Simulation summary

According to DFT (r2SCAN), the (100) surface of ZnTa2N4 (Fd-3m) (ending in half a plane of Zn over 2 N) has a filled surface-state level above Ev of 0.32 eV and a half the trace of the surface stress tensor (tensile positive) of -0.9 N/m.